First-principles data

formula, symmetry, system, theory, formation energy per atom [eV atom⁻¹]
tetragonal In2TeS4, I4/m, -, r2SCAN+rVV10, -0.50
monoclinic FeLi2P4O12, C2, -, hybrid DFT (HSE06), -2.28
rhombohedral Ni3AgNaO8, R-3m, -, r2SCAN+U, -0.69
monoclinic Y9C, P21/m, -, DFT (r2SCAN), -0.11
orthorhombic AlCdTh5As3, Amm2, -, DFT (r2SCAN), -0.99
orthorhombic AlMnBO5, Pnnm, -, r2SCAN+U, -2.55
trigonal Co2SrGeO6, P-31m, no spin, r2SCAN+U, -1.87
triclinic GaAg3I4, P1, -, r2SCAN+rVV10, -0.32